First-principles data

| Crystal | Case | Functional | Remark | Result |
|---|---|---|---|---|
| amorphous SiO2 with 4.1 OH per nm² | reaction O-H* + RuCpEt(CO)2 → O-RuEt(CO)2* + CpH (RuCpEt(CO)2 = dicarbonyl(cyclopentadienyl)(ethyl)ruthenium) at a full inhibitor layer of acetic acid (bound by AcOH + OH* → C2H3O2* + H2O; 3.4 per nm²), less one molecule per cell,, 1.45 nm² cell | optB88-vdW//r²SCAN+rVV10 | not checked against measurements; one patch of a glass that a learned potential made; the slab has a lower form | TS energy relative to separated reactants 0.47 eV; E_TS − E_IS, with the adsorbed state as initial state (IS) 1.38 eV; ΔE‡ shift of the TS level by the inhibitor (inhibited − uninhibited, best site on each) 0.34 eV; energy change of reaction from isolated reactants to adsorbed products -0.20 eV; ΔE_r for non-interacting reactants going to non-interacting products 0.72 eV |
| clean Ru(0001) surface | reaction HfCl4 → HfCl3* + Cl* at a full inhibitor layer of p-toluidine (bound by toluidine → C7H8N* + ½ H2; 1.9 per nm²), 1.57 nm² cell | r²SCAN+rVV10 | not checked against measurements; an unconfirmed saddle; the inhibitors move aside, over an unknown barrier; the top may be a constrained point on the way into the layer | TS energy relative to separated reactants -1.02 eV; E_TS − E_IS, with the adsorbed state as initial state (IS) 0.12 eV; ΔE‡ shift of the TS level by the inhibitor (inhibited − uninhibited, best site on each) 1.80 eV |
| clean W(110) surface | reaction MoF6 → MoF5* + F* at a full inhibitor layer of butylphosphonic acid (bound by BuPO3H2 → PC4H10O3* + ½ H2; 5.4 per nm²), 1.48 nm² cell | r²SCAN+rVV10 | not checked against measurements; from a constrained structure, not a true saddle; the inhibitors move aside, over an unknown barrier; the top may be a constrained point on the way into the layer | TS energy relative to separated reactants -0.64 eV; ΔE‡ shift of the TS level by the inhibitor (inhibited − uninhibited, best site on each) 2.60 eV |
| clean Cu(111) surface | reaction RuO4 → RuO4* (between the inhibitors) at a full inhibitor layer of butyltrihydroxysilane (bound by Si(nBu)(OH)3 → SiC4H11O3* + ½ H2; 5.4 per nm²), less one molecule per cell,, 1.48 nm² cell | rev-vdW-DF2//r²SCAN+rVV10 | not checked against measurements; the inhibitors move aside, over an unknown barrier; the reference layer relaxed to a lower form; the top may be a constrained point on the way into the layer | TS energy relative to separated reactants 0.10 eV; E_TS − E_IS, with the adsorbed state as initial state (IS) 0.79 eV |
| amorphous HfO2 with 6.7 OH/nm² | reaction O-H* + GaCl3 → O-GaCl2* + HCl at a full inhibitor layer of (dimethylamino)trimethylsilane (bound by SiMe3(NMe2) + H* → SiC3H9* + C2H7N; 2.5 per nm²), 1.19 nm² cell | HSE06-D3(BJ)//r²SCAN+rVV10 | not checked against measurements; from a constrained structure, not a true saddle; one patch of a glass that a learned potential made; the top may be a constrained point on the way into the layer | TS energy relative to separated reactants -0.53 eV; ΔE‡ shift of the TS level by the inhibitor (inhibited − uninhibited, best site on each) 0.82 eV |
| bare TiN(100) surface | reaction WOCl4 → WOCl3* + Cl* at a full inhibitor layer of butanethiol (bound by BuSH → C4H9S* + ½ H2; 5.6 per nm²), less one molecule per cell,, 1.78 nm² cell | rev-vdW-DF2//r²SCAN+rVV10 | not checked against measurements; other bonds change too; the inhibitors move aside, over an unknown barrier; the reference layer relaxed to a lower form; the top may be a constrained point on the way into the layer | TS energy relative to separated reactants 0.36 eV; ΔE‡ shift of the TS level by the inhibitor (inhibited − uninhibited, best site on each) 4.09 eV |